First-principles data

At the r2SCAN level, a neutral La vacancy (site 1 of 2) in La2PdSb2 (P63mc) (40-atom cell) shows an average DOS within approximately ±0.4 eV of the Fermi level of 0.328 states/eV per atom.